Simulation summary

When a neutral Sc atom on Al's site in bare (11-20) face of AlN (A_cell = 1.07 nm²) is calculated with r²SCAN+rVV10 (remark: charges from the smooth valence density), the Bader charge of the Sc atom (in the top atomic layer) is 1.87 e, the Bader charge of the Sc atom (in the second atomic layer) is 1.87 e, the Bader charge of the Sc atom (in the third atomic layer) is 1.87 e, the Bader charge of the Sc atom (in the fourth atomic layer) is 1.87 e and the Bader charge of the Sc atom (in the fifth atomic layer) is 1.87 e.